Simulation summary

isolated neutral O–Ag diatomic system, classical trajectories on the repulsive branch of the lowest potential curve found, at the stated c.m. energy by scalar-relativistic ωB97M-V (remark: not checked against measurements) => MTCS at 100 eV 2.76 Å², MTCS at 300 eV 1.64 Å², MTCS at 1000 eV 0.841 Å², MTCS at 3000 eV 0.385 Å²
isolated neutral Ti–Ba diatomic system, classical trajectories on the repulsive branch of the lowest potential curve found, at the stated c.m. energy by scalar-relativistic CCSD(T) (remark: not checked against measurements; a point of its curve is missing; less sure, as one determinant describes the pair poorly) => MTCS at 100 eV 4.79 Å², MTCS at 300 eV 2.92 Å², MTCS at 1000 eV 1.49 Å², MTCS at 3000 eV 0.768 Å²
isolated neutral Ru–Ag diatomic system, classical trajectories on the repulsive branch of the lowest potential curve found, at the stated c.m. energy by scalar-relativistic Hartree-Fock (remark: not checked against measurements) => MTCS at 100 eV 5.00 Å², MTCS at 300 eV 3.15 Å², MTCS at 1000 eV 1.82 Å², MTCS at 3000 eV 1.01 Å²
an isolated pair of neutral Se and Pd atoms, lowest electronic state found, classical scattering by the repulsive part of the potential, by centre-of-mass energy by scalar-relativistic CCSD(T) (remark: not checked against measurements) => MTCS at 100 eV 4.44 Å², MTCS at 300 eV 2.92 Å², MTCS at 1000 eV 1.61 Å², MTCS at 3000 eV 0.846 Å²